Calculated properties

Compound; Theory; Shortest N-N distance [Å]; Shortest N-Ti distance [Å]; Shortest Ti-Ti distance [Å]
Σ51 (117)[1-10] symmetric tilt grain boundary in rock-salt TiN; r2SCAN meta-GGA; 2.81; 1.86; 2.84